Q: What does r²SCAN+rVV10 give for YMnTe$_3$ (space group P2$_1$/m)?
A: The DOS(E$_F$) is 0.33 per eV per atom.

Task: estimate the r2SCAN result for Nb$_4$Ru$_4$Ir$_5$ (space group I4/m).
Answer: DOS(E$_F$) 0.55 per eV per atom

Q: What does r2SCAN give for CoRuP (space group P4/nmm)?
A: The DOS(E$_F$) is 0.29 per eV per atom.

Task: estimate the r2SCAN result for La$_2$Rh$_5$InB$_2$ (space group P4/mbm).
Answer: DOS(E$_F$) 0.37 per eV per atom

Task: estimate the r2SCAN result for La$_2$MgAu$_4$Ga$_3$ (space group P-4m2).
Answer: DOS(E$_F$) 0.57 per eV per atom

Task: estimate the r2SCAN result for Tb$_2$B$_2$C$_3$ (space group Cmmm).
Answer: DOS(E$_F$) 0.14 per eV per atom

Q: What does r²SCAN+rVV10 give for La$_2$Se$_5$ (space group Cmcm)?
A: The DOS(E$_F$) is 0.16 per eV per atom.

Q: What does r2SCAN give for Na$_4$Pd$_3$RhO$_8$ (space group C2/m)?
A: The DOS(E$_F$) is 0.13 per eV per atom.